Crystal  Space group  Case  Functional  Remark  Result
cubic VMn  Pm-3m  -  DFT (LDA)  -  average vF 5.340 10⁵ m/s; arithmetic mean of the Voigt and Reuss shear moduli 130.5 GPa; VRH Young's modulus 339.3 GPa; elastic stiffness coefficient c11 564.2 GPa; elastic stiffness coefficient c12 142.1 GPa; elastic stiffness coefficient c44 93.63 GPa
hexagonal GaC  P63/mmc  -  DFT (PBE)  doubtful  average vF 7.142 10⁵ m/s
TiTaGe2  Cmmm  at 5 GPa  DFT (LDA)  doubtful  average vF 4.417 10⁵ m/s
rhombohedral MgSnSb2  R3m  -  DFT (LDA)  -  average vF 3.603 10⁵ m/s